Calculated properties

Zr2RuPt3Si4 (space group P-4m2) by DFT (r2SCAN) -> calculated band gap with spin-orbit coupling 0.00 eV
Pd2CuAu2 (space group C2/m) by DFT (r2SCAN) -> calculated band gap with spin-orbit coupling 0.00 eV
Cu2AlTe3 (space group Cc) by hybrid DFT (HSE06) -> calculated band gap with spin-orbit coupling 0.00 eV
YbNi5Si3 (space group Pnma) by DFT (r2SCAN) -> calculated band gap with spin-orbit coupling 0.00 eV